DFT results

Sc4ZnAs4S (space group R3m) by PBEsol → electron effective mass 3.28 m_0
Na2La2SSe3 (space group P3m1) by PBEsol → electron effective mass 0.63 m_0
Zr2Hf3S6Se4 (space group P3m1) by r2SCAN+rVV10 → electron effective mass 0.75 m_0
ordered AlSb0.4As0.6 (space group Cm) by HSE06 → electron effective mass 0.33 m_0
Rb6OTe2 (space group Fm-3m) by r²SCAN → electron effective mass 0.32 m_0
Ir2ZnS4 (space group Fd-3m) by PBEsol → electron effective mass 0.30 m_0
InRb2CsBr2Cl2 (space group P2/m) by PBEsol → electron effective mass 0.68 m_0
BaSe2O6 (space group R3) by r2SCAN+D3(BJ) → electron effective mass 1.72 m_0
GaPtTiLi (space group F-43m) by PBEsol → electron effective mass 0.75 m_0
Zn2Sn2Sb3P (space group C2) by HSE06 → electron effective mass 0.04 m_0
TiGe3C4 (space group P3m1) by GLLB-SC → electron effective mass 0.74 m_0
Y3O4I (space group P4/mmm) by PBEsol → electron effective mass 0.92 m_0